Computed values

| Crystal | Case | Theory | Remark | Water coverage [H2O per nm²] |
|---|---|---|---|---|
| (101) surface of Pca2_1 Hf0.5Zr0.5O2 | polar axis c, with water at a chemical potential of -1.5 eV from a free molecule's energy at 0 K, lowest termination found, mean of both sides, with H⁺ taken off on the polarization's positive face and H⁺ added on its negative one | r2SCAN+rVV10 | not checked against measurements | 5.4 |
| (001) surface of non-polar orthorhombic (Pbcn) ZrO2 | with water at a chemical potential of -1.0 eV from a free molecule's energy at 0 K, lowest termination found | r2SCAN+rVV10 | not checked against measurements; the Pbcn crystal isn't quite a minimum | 7.1 |